Compound & Symmetry & System & Method & Remark & Result \\
\hline
Ga2Al4N3P3 & Cm & neutral Al vacancy (site 4 of 4), 48-atom cell & PBEsol+D3(BJ) & doubtful & net spin moment of the cell 0.012 μB; largest spin moment on one atom 0.001 μB \\
Al₂NP & R3m & Sn on the P site, site fraction 1/7 & LDA & doubtful & net spin moment of the cell 0.188 μB; largest spin moment on one atom 0.011 μB \\
Cu2HgSnTe4 & I-42m & Ru substituting for Sn, 1 in 4 & r2SCAN+rVV10 & - & net spin moment of the cell 0.000 μB; largest spin moment on one atom 0.000 μB \\
B6P2AsSb3 & P3m1 & neutral Sb vacancy (site 1 of 3), 48-atom cell & TASK & - & net spin moment of the cell 1.034 μB; largest spin moment on one atom 0.359 μB \\
rhombohedral FeBiO₃ & R3c & K on the Bi site, site fraction 1/8 & rev-vdW-DF2 & - & net spin moment of the cell 1.999 μB; largest spin moment on one atom 3.575 μB \\
GaSe & P-6m2 & B substituting for Se (site 1 of 2), 1 in 16 & BEEF-vdW & doubtful: the moment doesn't fit the electron count, so bands are partly filled on this k-mesh & net spin moment of the cell 0.557 μB; largest spin moment on one atom 0.029 μB \\
rhombohedral NaN₃ & - & O on the N site (4-fold site), site fraction 1/39 & r2SCAN & - & net spin moment of the cell 1 μB; largest spin moment on one atom 0.284 μB \\
Y₃NO₃ & R3̄m & C on the N site, site fraction 1/4 & r2SCAN & - & net spin moment of the cell 0.999 μB; largest spin moment on one atom 0.353 μB \\
InTlNa₂S₄ & P2/m & neutral Na vacancy (site 2 of 2), supercell of 32 atoms & LDA & doubtful: the moment doesn't fit the electron count, so bands are partly filled on this k-mesh & net spin moment of the cell 0.785 μB; largest spin moment on one atom 0.081 μB \\
MgCdSe2 & Cm & Ag substituting for Cd (site 2 of 2), 1 in 8 & r2SCAN+D3(BJ) & - & net spin moment of the cell 1 μB; largest spin moment on one atom 0.178 μB \\
La₂S₂Po & P3̄m1 & Bi on the Po site, site fraction 1/6 & PBEsol & doubtful: the moment doesn't fit the electron count, so bands are partly filled on this k-mesh & net spin moment of the cell 0.544 μB; largest spin moment on one atom 0.139 μB \\
MgCu2O4 & I41/amd & neutral Mg vacancy, 28-atom cell & PBEsol & - & net spin moment of the cell 2 μB; largest spin moment on one atom 0.258 μB \\
Al₂Ga₄PAs₅ & R3 & neutral antisite Ga on the P sublattice, supercell of 48 atoms & PBEsol & doubtful: the moment doesn't fit the electron count, so bands are partly filled on this k-mesh & net spin moment of the cell 0.553 μB; largest spin moment on one atom 0.056 μB \\
SnAg₂Se₃ & Fdd2 & Mn on the Ag site (site 1 of 3), site fraction 1/8 & LDA & doubtful: the moment doesn't fit the electron count, so bands are partly filled on this k-mesh & net spin moment of the cell 4.353 μB; largest spin moment on one atom 4.361 μB \\
ferroelectric LiNbO3 & R3c & Cr substituting for Nb, 1 in 8 & PBEsol & - & net spin moment of the cell 0.998 μB; largest spin moment on one atom 0.946 μB \\
TiZrBa₂O₆ & Fm3̄m & vanadium on the Ti site, site fraction 1/4 & PBEsol & - & net spin moment of the cell 1 μB; largest spin moment on one atom 0.725 μB \\
ε-TiO & - & Ni on the Ti site (6-fold site), site fraction 1/18 & HSE12s & - & net spin moment of the cell 1.881 μB; largest spin moment on one atom 1.319 μB \\
InRhF6 & R-3 & Co substituting for Rh, 1 in 4 & mBJ & - & net spin moment of the cell 2 μB; largest spin moment on one atom 2.304 μB \\
Cs2GeF2Cl4 & I4/mmm & Ga substituting for Ge, 1 in 4 & r2SCAN & doubtful & net spin moment of the cell 0.000 μB; largest spin moment on one atom 0.050 μB \\
Al₂MgO₄ & Cmcm & Na on the Al site, doped with 12.5% sodium & r2SCAN & - & net spin moment of the cell 2 μB; largest spin moment on one atom 0.557 μB \\
RuY₆I₁₀ & P1̄ & neutral native I interstitial, supercell of 34 atoms & LDA & doubtful & net spin moment of the cell 0.027 μB; largest spin moment on one atom 0.004 μB \\
Ni₂Mg & Fd3̄m & Mn on the Ni site, site fraction 1/16 & HSEsol & doubtful & net spin moment of the cell 12.42 μB \\
Ni2VPO7 & Cm & Au substituting for Ni, 1 in 6 & r2SCAN+rVV10 & - & net spin moment of the cell 11 μB; largest spin moment on one atom 1.710 μB \\
Ga₂In₃Sc₃N₈ & Cm & neutral Ga vacancy (5-fold site), supercell of 48 atoms & r2SCAN & doubtful: the moment doesn't fit the electron count, so bands are partly filled on this k-mesh & net spin moment of the cell 2.556 μB; largest spin moment on one atom 0.290 μB \\